With PET-OMat-S (machine-learned potential), we obtain for Cd3HgSe3S (space group Amm2) an energy of formation of -0.50 eV/atom.
With DFT (PBEsol), we obtain for orthorhombic Pt6Cu5As (space group Immm) an energy of formation of -0.17 eV/atom.
With WC, we obtain for tetragonal AgCuSb (space group P4/nmm) (remark: doubtful: it includes the strain energy of another functional's geometry) an energy of formation of 0.05 eV/atom.
With PET-OMAD-S (machine-learned potential), we obtain for monoclinic La5YAs6 (space group C2/m) an energy of formation of -1.41 eV/atom.
With DFT (PBEsol), we obtain for monoclinic LaY2In3Se6 (space group C2/m) an energy of formation of -1.29 eV/atom.
Calculations on tetragonal Mg2PbSiP4 (space group I-4) with DFT (r2SCAN) yield an energy of formation of -0.37 eV/atom.
With DFT (r2SCAN), we obtain for Sr3Cu2AgZn3 (space group P-62c) an energy of formation of -0.10 eV/atom.
With DFT (PBEsol), we obtain for MgY2Zn3Cd (space group Cm) an energy of formation of -0.30 eV/atom.
Calculations on monoclinic Bi4TeSe3S2 (space group Cm) with rev-vdW-DF2 yield an energy of formation of -0.40 eV/atom.
Calculations on C-type Gd2O3 with DFT (PBEsol) yield an energy of formation of -3.54 eV/atom. In experiments on it, the formation enthalpy is -1817 kJ/mol.
Calculations on CsTlCu2Ti2Se6 (space group Pm) with DFT (r2SCAN) yield an energy of formation of -1.01 eV/atom.
Calculations on tetragonal MgPd4Ag4 (space group I4/mmm) with DFT (PBEsol) yield an energy of formation of -0.19 eV/atom.
With DFT (PBEsol), we obtain for Cd3Hg2SeS4 (space group Imm2) an energy of formation of -0.43 eV/atom.
Calculations on tetragonal V2MoO6 (space group P42/mnm) with r2SCAN+rVV10 (remark: doubtful: it includes the strain energy of another functional's geometry) yield an energy of formation of -2.44 eV/atom.
With PBEsol+D3, we obtain for monoclinic CsAgS3 (space group C2/c) (remark: doubtful: it includes the strain energy of another functional's geometry) an energy of formation of -0.55 eV/atom.
With DFT (LDA), we obtain for orthorhombic ScAgSe2 (space group P212121) (remark: doubtful: it includes the strain energy of another functional's geometry) an energy of formation of -1.05 eV/atom.
With DFT (PBEsol), we obtain for tetragonal TiPtS4 (space group I41md) an energy of formation of -0.66 eV/atom.
Calculations on rhombohedral CoPt2Ni4 (space group R3m) with r2SCAN+rVV10 (remark: doubtful: it includes the strain energy of another functional's geometry) yield an energy of formation of 0.01 eV/atom.
With rVV10, we obtain for triclinic SrAsP2 (space group P-1) (remark: doubtful: it includes the strain energy of another functional's geometry) an energy of formation of -0.63 eV/atom.
With MACE-MPA-0 (machine-learned potential), we obtain for hexagonal Nb2W5C2N5 (space group P-6m2) an energy of formation of -0.42 eV/atom.
Calculations on tetragonal GaAl4N5 (space group I-4) with DFT (PBEsol) yield an energy of formation of -1.32 eV/atom.
Calculations on orthorhombic ZrTiSi4 (space group Pmma) with hybrid DFT (HSE06) (remark: doubtful: it includes the strain energy of another functional's geometry) yield an energy of formation of -0.64 eV/atom.
Calculations on trigonal Ru2Cu7Al3 (space group P3m1) with BEEF-vdW yield an energy of formation of -0.14 eV/atom.
With DFT (r2SCAN), we obtain for Tl4C2Se5S (space group P1) an energy of formation of -0.04 eV/atom.